First-principles data

compound	space group	system	theory	remark	result
BiMnO3	Pnma	(100) surface, 11.2 Å film	HISS	-	largest spin moment on one atom 3.542 μB
Yb2Pd2In	P4/mbm, #127	-	DFT-r2SCAN	-	lattice constant a 7.497 Å; lattice constant c 3.872 Å
Ba4Pb2HfO8	I4/mmm, #139	-	SevenNet-0 (machine-learned potential)	doubtful: the cell and its end members may not have kept one structure	energy of mixing from Ba6HfO8 and Pb6HfO8 in the Fm-3m structure -11.07 meV/atom
Pt2AgB	P21/m	Pb substituting for Ag, 1 in 8	mBEEF	-	density of states within about 0.4 eV of the Fermi level 0.276 states/eV per atom